First-principles data

[r2SCAN+rVV10] CdZn3Se4 in P-4m2, Cd and Zn on each other's sites, charge: 0: formation energy of a close antisite pair = 0.01 eV
[r2SCAN] hexagonal Tb5Si3B (0001) surface in P6_3/mcm, top layer a half-occupied layer of Tb2B, then Tb3Si3: tensile surface stress τ averaged over in-plane directions = -0.3 N/m
[r2SCAN] triclinic Nb3MgBi6O18 (11-3) surface in P1, top layer a half-occupied layer of O, then O: mean surface energy γ = 0.71 J m⁻², half the trace of the mean surface stress tensor (tensile positive) = 0.3 N/m
[r2SCAN] monoclinic MoAgBa2O6 (20-1) surface in C2/m, top layer Ag, then BaO2: work function φ = 3.40 eV
[HSE06] cubic Cu2O in Pn-3m, F_i diffusion, cuprite, 1- charge state (remark: The lowest form's or the saddle's largest moves, in the smaller cell and then in HSE06, add up to over 0.8 Å, so HSE06's value is less sure): migration barrier in all three dimensions = 0.23 eV
[r2SCAN+rVV10] monoclinic AlGaSe3 (010) surface in Cc, top layer AlSe2, then Ga2Se2: calculated Eg(surface) = 1.86 eV
[r2SCAN+rVV10] orthorhombic Cd4Te3Se in Pmm2, V_Te^{0} defect, 1c position, (x, y, z) = (0.5, 0, 0.26), tellurium-rich environment: formation energy without structural relaxation = 3.68 eV, total moment difference (final − initial) = 0.0 μ_B
[r2SCAN+rVV10 with HSE06 band edges] orthorhombic SnCdAg2Se2S2 in Fmm2, V_S defect (remark: further charges may be stable): zero-phonon line (ZPL) for hole capture at q = +1 = 0.47 eV, Franck-Condon shift dFC for capture of a hole by a center of charge +1 = 0.17 eV, average phonon energy for hole capture in charge state +1 = 16 meV, lower bound on the HR factor for hole capture at charge +1 = 10.8, classical hole capture barrier from the configuration coordinate diagram (initial charge +1) = 0.13 eV, vertical emission energy for radiative hole capture by the +1 state = 0.30 eV
[r2SCAN+U+rVV10] Li2WBr6 in R-3: unsigned on-site spin magnetic moment (W, w/ SOC) = 1.37 μ_B, total spin moment (SOC included) = 1.95 μB per formula unit
[r2SCAN+rVV10] monoclinic C10H12Br4N2Pb (111) surface in C2/m, top layer Br, then Br and 2 H: surface relaxation Δz of the outer Br atoms (relative to the slab center, outward positive) = -0.03 Å
[r2SCAN with HSE06 band edges] tetragonal Cu2La2O2TeS in P4mm, F_Te defect: ε(+/−) − Ev = 0.74 eV, Ec − ε(+/−) = 1.56 eV
[r2SCAN with HSE06 band edges] layered hexagonal MoMgN2, Co_Mg defect: ε(0/−) − Ev = 0.65 eV, Ec − ε(0/−) = 0.59 eV
[HSE06] Bi6SeO12 in R-3, interstitial O: ε(−/2−) − Ev = 1.92 eV, Ec − ε(−/2−) = 1.11 eV
[r2SCAN with HSE06 band edges] monoclinic Zn2GeSiN4 in P2_1, V_Ge defect: ε(−/2−) − Ev = 2.87 eV, Ec − ε(−/2−) = 1.28 eV, ε(3−/4−) − Ev = 3.67 eV, Ec − ε(3−/4−) = 0.49 eV
[r2SCAN+U] triclinic MnAgPO4 (010) surface in P-1, top layer Ag, then O (out of AgO), Ag (out of AgO) and PO, from the bulk band edges: electron affinity (EA) = 3.36 eV
[DD-RSH-CAM] monoclinic Ti7Zr5O24 in Pc, Ti_Zr defect, 2a (0, 0.08, 0) (remark: further charges may be stable): ε(2+/0) − Ev = 1.42 eV, Ec − ε(2+/0) = 4.37 eV